Calculated properties

At the r²SCAN+U level, MgVO2 (space group R-3m) shows a root-mean-square displacement of Mg along one axis at 0 K of 0.047 Å, a root-mean-square displacement of V along one axis at 0 K of 0.037 Å and a root-mean-square displacement of O along one axis at 0 K of 0.051 Å.
At the r²SCAN+U level, Mg₃MnO₂(BO₃)₂ (space group No. 12) (evaluated at temperature T = 600 K) shows a lattice contribution to the thermal conductivity parallel to a of 5.9 W/m·K, a lattice thermal conductivity κ_l in the b direction of 14 W/m·K and a κ_L,c of 10 W/m·K.
At the r²SCAN+rVV10 level, Ba₃GaS₄Br (space group No. 62) shows a vibrational Helmholtz energy A_vib at 50 K of 27 meV/atom, a vibrational Helmholtz energy A_vib at 100 K of 22 meV/atom, a vibrational Helmholtz energy A_vib at 200 K of -2 meV/atom, a vibrational Helmholtz energy A_vib at 298 K of -37 meV/atom, a vibrational Helmholtz energy A_vib at 600 K of -186 meV/atom and a vibrational Helmholtz energy A_vib at 1000 K of -444 meV/atom.
According to r²SCAN, Ba2IrO4 (space group I4/mmm) has a shortest Ir–O distance of 2.01 Å and a shortest Ba–O distance of 2.68 Å.